Computed values

compound; space group; case; method; remark; result
HZO; Pc, no. 7; F dopant on an O site complexed with H at an interstitial site, atomically ordered alloy, global-minimum geometry for each charge state q; DD-r²SCAN; not checked against measurements; "relaxation volume at charge -2, Fermi level at the top of the valence band 6.9 Å3; relaxation volume ΔV_rel of the -2 charge state, Fermi energy at the conduction band edge 2.6 Å3; change in formation energy per unit tensile biaxial strain in the (001) plane for charge state -2 with the Fermi level at the valence band maximum -33 meV/%; formation energy strain slope, uniaxial tension ∥ [100], q = -2, E_F − E_VBM = 0 52 meV/%"
a-InGaZnO₄ at a low density of 5.53 g/cm³; -; "Ga atom (neighbours O at 1.80, 1.81 and 1.91 Å; nearest metal Zn at 2.76 Å; 1.65 Å from the defect) with the most spin in its sphere at an O vacancy (charge +1; the missing O was bonded to 1 Ga and 2 Zn; nearest metals Ga at 1.6 Å, Zn at 1.9 Å, Ga at 3.0 Å, Zn at 3.2 Å and Ga at 3.7 Å)"; LAK on r²SCAN geometries; "not checked against measurements; a learned potential made the glass; the isotropic part lacks core polarization; this form is never the stable one in HSE06"; "⁶⁹Ga isotropic HFC constant 1271 MHz; principal value of A(⁶⁹Ga) with the smallest magnitude 1205 MHz; principal value of A(⁶⁹Ga) with the second-largest magnitude 1207 MHz; ⁶⁹Ga hyperfine tensor eigenvalue of greatest magnitude 1402 MHz"
Hf adatom on free-standing monolayer h-BN; -; -; dielectric-dependent range-separated hybrid r²SCAN; a charge is only barely stable; "thermodynamically stable charge state with the Fermi level at mid-gap 0.00 e; maximum stable charge state 2 e; minimum stable charge state -1 e"
ruthenium; P6₃/mmc, no. 194; freestanding (10-10) thin film (t = 0.7 nm), 6-atomic-layer film, two Ru-terminated surfaces, each with a first interlayer distance of 0.78 Å as cleaved, 8.7 Cl adatoms per nm² in an ordered array on the upper one; r²SCAN; "magnetic here, unlike the bulk, perhaps spuriously; functionals differ widely on its moments"; Fermi-level DOS normalized per conductor atom 1.18 states/(eV atom)
a-In-Ga-O (cation ratio In:Ga = 2:1); -; "O atom (bonded to 2 In and 1 Ga; 3.02 Å from the defect) at interstitial H (charge -1; as H on metal; nearest metals In at 1.9 Å, In at 1.9 Å, In at 2.8 Å, In at 3.0 Å and In at 3.3 Å)"; r²SCAN; "such values missed their lab check; a learned potential made the glass; usually not the lowest form at this charge; includes a lasting rearrangement of the glass"; "C_Q (e²qQ/h) of ¹⁷O 4.08 MHz; electric-field-gradient (EFG) asymmetry η 0.66"
CH₃ adsorbed on Co/Si-terminated CoSi₂(110); -; 1.21 nm² surface supercell; optB88-vdW//rev-vdW-DF2; "not checked against measurements; the surface itself rearranges; at best metastable in rev-vdW-DF2; a forced packing, past saturation"; mean adsorption energy (per adsorbate, negative for favorable adsorption) at a surface density of 14.0 nm⁻² -1.09 eV
reaction tmeda* → CH3N(CH3)CH2CHN(CH3)CH3* + H* on Ni-terminated δ-Ni2Si(100) (axes b < a < c); -; tmeda: tetramethylethylenediamine; harmonic transition-state theory on optB88-vdW//rev-vdW-DF2; the same calculation in rev-vdW-DF2 missed its lab check on barriers; "log10 of the forward rate coefficient in s⁻¹ at 200 °C 1.1; log10 of the forward rate coefficient in s⁻¹ at 300 °C 3.3; log10 of the forward rate coefficient in s⁻¹ at 400 °C 4.9; log10(k_rev/s⁻¹) at 300 °C, per site at unit coverages 5.9; log10 of the probability of reaction per surface impingement from the gas at 300 °C 0.0"
gas-phase ion-pair formation e⁻ + i-C3F7I → CF3CFICF2⁺ + F⁻ + e⁻; -; parent molecule: heptafluoro-2-iodopropane; ωB97M-V//ωB97X-D3(BJ); not checked against measurements; thermodynamic threshold energy at 0 K 10.16 eV